Calculated properties

crystal  case  theory  remark  base-10 logarithm of the equilibrium fractional coverage of the intact adsorbate at 250 °C, without reactions
bare W(110) surface  tricarbonyl(2,3-dimethylbutadiene)ruthenium adsorbed, 1.13 nm² periodic slab, gas held at 10 Pa  transition-state theory on rev-vdW-DF2//r2SCAN+rVV10  this method missed its lab check on desorption  0.0
amorphous Al2O3 with 7.2 OH per nm²  MoCl5 adsorbed, 1.11 nm² cell, gas at 10 Pa  transition-state theory on HSE06-D3(BJ)//r2SCAN+rVV10  not checked against measurements; includes a rearrangement of the surface; one patch of a glass that a learned potential made; the reference surface relaxed to a lower form; the slab has a lower form  0.0
a-HfO2 with a surface OH coverage of 6.7 per nm²  bis(ethylcyclopentadienyl)ruthenium adsorbed on a full inhibitor layer of butylphosphonic acid (bound by BuPO3H2 + OH* → PC4H10O3* + H2O; 3.3 per nm²), less one molecule per cell,, 1.19 nm² periodic slab, gas held at 10 Pa  transition-state theory on r2SCAN+rVV10  not checked against measurements; one patch of a glass that a learned potential made; with estimated vibrations  -1.7
a-Si3N4 with 4.3 NH2/nm² and 4.3 NH/nm²  dichlorobis(cyclopentadienyl)hafnium adsorbed on a full inhibitor layer of acetylacetone (enol) (bound by Hacac + NH2* → C5H7O2* + NH3; 3.4 per nm²), 1.16 nm² periodic slab, gas held at 10 Pa  transition-state theory on optB88-vdW//r2SCAN+rVV10  not checked against measurements; one patch of a glass that a learned potential made; the slab has a lower form; with estimated vibrations  -5.5